Calculated properties

Formula & Symmetry & System & Functional & Remark & Highest power factor over relaxation time (300 K) [×10¹⁰ W/(m K² s)] & Highest power factor over relaxation time (600 K) [×10¹⁰ W/(m K² s)] & Highest power factor over relaxation time (900 K) [×10¹⁰ W/(m K² s)] \\
\hline
Au2 Cs1 F7 & C2/c & holes in the valence band & r2SCAN with spin–orbit coupling & The holes are so heavy that they may hop rather than move in bands, which the calculation assumes & 4.3 & 4.2 & 3.8 \\